{"formula": "Mg2SeTe", "sg": "I-42d", "xc": "r²SCAN", "a-axis lattice constant [Å]": 6.203, "cell parameter along the c axis [Å]": 12.35, "mass density [g/cm^3]": 3.565, "nearest-neighbor distance averaged over all atoms [Å]": 2.637}